First-principles data

When Ti2V6C4AsP3 (space group Cm) is calculated with HSE06 (remark: doubtful: it includes the strain energy of another functional's geometry), the formation energy is -0.89 eV per atom.
When a (101) film of VCr4Al (about 8 Å thick, with W for the outermost Cr) is calculated with MS-B86bl, the density of states within about 0.2 eV of the Fermi level is 0.818 states/eV per atom.
We ran HSE06 on FeAsSb (space group P2/m) (remark: doubtful) and found that its calculated band gap is 0.50 eV.
We ran PET-MAD-S 1.6 (machine-learned potential) on TaSn2S4Se2 (space group Cm) (remark: doubtful: it includes the strain energy of another functional's geometry) and found that its formation energy is -0.64 eV per atom.
When Y3Ru3Zn8 intermetallic (space group C2/m) is calculated with HSE06, the density of states within about 0.4 eV of the Fermi level is 0.462 states/eV per atom.
When GaAlBP3 (space group P3m1) is calculated with r²SCAN, the lattice constant a is 3.633 Å and the lattice constant c is 18.33 Å.
Experiment gives Ni2Si (Pnma) a work function of 4.94 eV. When the (010) facet of Ni2Si (nickel silicide) (space group Pmmn) (5.6 Å film) is calculated with HSEsol, the work function is 5.00 eV.
When the (100) facet of Mn2AlSi (manganese aluminum silicide) (space group I4/mmm) (3.7 Å film) is calculated with SOGGA, the work function is 4.45 eV.
When the (010) facet of Ga2AlP2Sb (space group Cm) (4.0 Å film) is calculated with PBEsol+D3(BJ) (remark: doubtful: it includes the strain energy of another functional's geometry), the surface energy is 0.85 J/m².
When the (110) facet of LiTlSe2 (lithium thallium selenide) (space group I-42d) (8.4 Å film) is calculated with PET-OMAD-S (machine-learned potential), the surface energy is 0.35 J/m².
We ran r2SCAN+rVV10+SOC on a neutral vacant aluminum site (VAl) in MgHfAl2 intermetallic (space group P4/mmm) (32-atom cell, from the pure elements) (remark: doubtful) and found that its formation energy is 2.05 eV.
When Zn2Au10Ga9Sb9 (zinc gold gallium antimonide) (space group Cm) (middle pair) is calculated with HSE06 (remark: doubtful: it includes the strain energy of another functional's geometry), the interaction energy of the pair (negative for attraction) is 0.052 eV.
When the (110) facet of CaLaNiCu intermetallic (space group Amm2) (4.3 Å film) is calculated with PBEsol, the work function is 2.68 eV.
We ran r2SCAN+SOC on a selenium dopant on a sulfur site (SeS) in NiAs-type TiS (4.17% Se) and found that its density of states within about 0.4 eV of the Fermi level is 0.611 states/eV per atom.
We ran r²SCAN on a neutral vacant zinc site (VZn) (12-fold site) in Au2Zn2Al intermetallic (space group P2/c) (30-atom cell) and found that its density of states within about 0.4 eV of the Fermi level is 0.303 states/eV per atom.
When BaTiV2O8 (barium titanium vanadium oxide) (space group C2/m) is calculated with PBEsol, the bulk modulus is 54 GPa.
When a sheet of Ta2WMoO11 (tantalum tungsten molybdenum oxide) (space group R3m) (2 layers) is calculated with LDA, the electron effective mass is 0.57 electron masses.
When a neutral vacant zirconium site (VZr) in ZrTiO4 (zirconium titanium oxide) (space group I41md) (36-atom cell, from the pure elements) is calculated with SevenNet-l3i5 (machine-learned potential), the formation energy is 15.12 eV.
When SbSeCl (space group R-3m) is calculated with HSE06+D3, the lattice constant a is 3.986 Å, the lattice constant c is 37.62 Å, the density is 4.546 g/cm³, the mean distance to the nearest neighbour is 2.790 Å and the mean spacing of the layers is 6.271 Å.
We ran r²SCAN on a sodium dopant on a strontium site (NaSr) in Sr2Rh3Sn intermetallic (space group R-3m) (1 in 8) and found that its density of states within about 0.4 eV of the Fermi level is 0.602 states/eV per atom.
When the (110) facet of Ta2WMn intermetallic (space group Fm-3m) (8.8 Å film) is calculated with PBEsol, the magnetic moment is 0.23 μB per atom.
We ran LDA on an antimony dopant on a bismuth site (SbBi) (site 1 of 2) in a sheet of SnGeBi4Te8 (25% Sb) and found that its electron affinity is 4.47 eV.
We ran HSE06 on a tin dopant on a gallium site (SnGa) (next to 3 As and 1 Se) in Ga5As3Se3 (space group Pmm2) (1 in 30) (remark: doubtful) and found that its substitution energy is 1.93 eV.
We ran HISS on the (110) surface of Pb3SnSe4 (space group P4/mmm) (9.1 Å film) and found that its calculated band gap is 0.99 eV.
We ran vdW-DF2 on a neutral vacant sulfur site (VS) (site 1 of 3) in Cs2Y2S3Te (space group P3m1) (32-atom cell) (remark: doubtful) and found that its net spin moment of the cell is 0.119 μB and its largest spin moment on one atom is 0.032 μB.
When the (010) facet of Ca6Pt5Ag intermetallic (space group Cmmm) (14.6 Å film) is calculated with HSE06, the calculated band gap is 0.00 eV.
We ran r²SCAN on a (110) film of CeC2 (cerium carbide) (about 10 Å thick, with Ca for the outermost Ce) and found that its magnetic moment is 0.14 μB per atom.
We ran HSE06 on the (110) facet of In2GaAlS6 (indium gallium aluminum sulfide) (space group C2/c) (8.3 Å film) and found that its mean distance to the nearest neighbour is 2.287 Å, its distance between the film's outermost nuclei is 7.564 Å and its shortest distance between two atoms is 2.191 Å.
We ran PBEsol on S substituting for Te in Ni2AgTe3 (space group P-3m1) (1 in 18) and found that its substitution energy is -0.35 eV.
We ran r²SCAN on the (11-20) facet of Zn2WMoN4 (zinc tungsten molybdenum nitride) (space group P-6m2) (4.3 Å film) and found that its surface energy is 2.60 J/m².
We ran HSE06 on Pb2SnS3 (lead tin sulfide) (space group Immm) and found that its calculated band gap is 0.39 eV.
When Ca4CuNi intermetallic (space group Pmn21) is calculated with HSE06, the density of states within about 0.4 eV of the Fermi level is 0.563 states/eV per atom.